Calculated properties

PET-OMat-S (machine-learned potential) run on titanium manganese germanide (Ti₅Mn₃Ge₄) [C2/m, #12] (remark: doubtful: the cell and its end members may not have kept one structure) finished: ΔE_mix vs. I4/mmm Mn₂Ge and I4/mmm Ti₂Ge = -124.8 meV atom⁻¹
DFT-r2SCAN run on Ti7MnGe4 [C2/m] (remark: doubtful: the cell and its end members may not have kept one structure) finished: ΔE_mix vs. I4/mmm Mn₂Ge and I4/mmm Ti₂Ge = -24.32 meV atom⁻¹